Computed values

TaON in I41md by r²SCAN+rVV10 => net magnetization 0.00 μ_B/atom
Ca2Fe2O5 in Cmce by r²SCAN+U => ΔEf -2.41 eV per atom; vs measured: Ca2Fe2O5 (Pnma): formation enthalpy -511.3 kcal/mol (298 K)